First-principles data

Task: estimate the r2SCAN result for La15GdO24 (C2).
Answer: B/G ratio 2.78, longitudinal wave velocity 5.45 km/s, sound velocity v_T (shear mode) 2.69 km/s, mean sound velocity v_m 3.02 km/s, Θ_D 341 K and minimum lattice contribution to the thermal conductivity 0.87 W/(m K)